{"formula": "amorphous In-Ga mixed oxide with a molar In-to-Ga ratio of 3:1", "case": "O atom (bonded to 3 In at 2.08 to 2.26 Å), quenched structure 8, no defects", "xc": "LAK on r2SCAN geometries", "remark": "such values missed their lab check; a learned potential made the glass", "quadrupole coupling C_Q of ¹⁷O [MHz]": 4.27}
{"formula": "amorphous Ga-Zn mixed oxide with a molar Ga-to-Zn ratio of 1:2", "case": "O atom (bonded to 1 Ga and 2 Zn; to 1 Ga and 3 Zn without the defect; 2.80 Å from the defect) at an O vacancy holding one H (charge +1; as H on metal; the missing O was bonded to 4 Zn; nearest metals Zn at 1.7 Å, Zn at 2.0 Å, Zn at 2.2 Å, Zn at 2.7 Å and Zn at 3.2 Å)", "xc": "LAK on r2SCAN geometries", "remark": "such values missed their lab check; a learned potential made the glass", "quadrupole coupling C_Q of ¹⁷O [MHz]": 5.55}
{"formula": "amorphous Ga-Zn mixed oxide with a molar Ga-to-Zn ratio of 2:1", "case": "O atom (bonded to 2 Ga and 1 Zn; 3.96 Å from the defect) at interstitial H (charge +1; as a hydroxyl; nearest metals Ga at 2.5 Å, Ga at 2.6 Å, Ga at 2.7 Å, Zn at 2.9 Å and Ga at 2.9 Å)", "xc": "HSE06 on r2SCAN geometries", "remark": "such values missed their lab check; a learned potential made the glass; includes a lasting rearrangement of the glass", "quadrupole coupling C_Q of ¹⁷O [MHz]": 4.75}
{"formula": "amorphous In-Ga mixed oxide with a molar In-to-Ga ratio of 2:1", "case": "O atom (bonded to 1 In and 2 Ga; 2.79 Å from the defect) at interstitial H (charge -1; as a hydroxyl; nearest metals Ga at 2.4 Å, In at 2.7 Å, In at 2.8 Å, Ga at 2.8 Å and In at 3.0 Å)", "xc": "HSE06 on r2SCAN geometries", "remark": "such values missed their lab check; a learned potential made the glass; it may ionize in a larger cell; metals trap two of the electrons, and in HSE06 such forms are almost never as stable as charge +1; the sign means little, as η is near 1", "quadrupole coupling C_Q of ¹⁷O [MHz]": 4.53}
{"formula": "amorphous In-Ga-Zn-O (In:Ga:Zn = 2:1:3)", "case": "O atom (bonded to 1 In and 3 Zn at 1.94 to 2.19 Å), quenched structure 3, no defects", "xc": "LAK on r2SCAN geometries", "remark": "such values missed their lab check; a learned potential made the glass", "quadrupole coupling C_Q of ¹⁷O [MHz]": 1.41}
{"formula": "amorphous In-Ga mixed oxide with a molar In-to-Ga ratio of 1:2", "case": "O atom (bonded to 3 In and 1 Ga; to 2 In and 1 Ga without the defect; 3.14 Å from the defect) at interstitial H (charge -1; as a hydroxyl; nearest metals Ga at 2.5 Å, Ga at 2.5 Å, Ga at 2.5 Å, Ga at 2.6 Å and In at 2.8 Å)", "xc": "r2SCAN", "remark": "such values missed their lab check; a learned potential made the glass; metals trap two of the electrons, and in HSE06 such forms are almost never as stable as charge +1; includes a lasting rearrangement of the glass", "quadrupole coupling C_Q of ¹⁷O [MHz]": -1.23, "field-gradient asymmetry η": 0.54}
{"formula": "amorphous In-Zn mixed oxide with a molar In-to-Zn ratio of 5:1", "case": "O atom (bonded to 4 In; 3.60 Å from the defect) at an O vacancy with one H 2.8 Å away (charge -1; as H on metal; the missing O was bonded to 3 In; the metals nearest to the vacant site are In at 1.5 Å, In at 1.9 Å, In at 2.3 Å, In at 2.8 Å and In at 3.4 Å)", "xc": "HSE06 on r2SCAN geometries", "remark": "such values missed their lab check; a learned potential made the glass; metals trap two of the electrons, and in HSE06 such forms are almost never as stable as charge +1", "quadrupole coupling C_Q of ¹⁷O [MHz]": -2.46}
{"formula": "amorphous In-Ga-Zn-O (In:Ga:Zn = 1:3:6)", "case": "O atom (bonded to 3 In and 1 Zn; 3.78 Å from the defect) at an O vacancy holding one H (charge -1; as H on metal; the missing O was bonded to 1 Ga and 3 Zn; nearest metals Zn at 1.5 Å, Ga at 1.7 Å, Zn at 2.0 Å, Zn at 2.3 Å and Ga at 3.4 Å)", "xc": "LAK on r2SCAN geometries", "remark": "such values missed their lab check; a learned potential made the glass; metals trap two of the electrons, and in HSE06 such forms are almost never as stable as charge +1", "quadrupole coupling C_Q of ¹⁷O [MHz]": 3.71}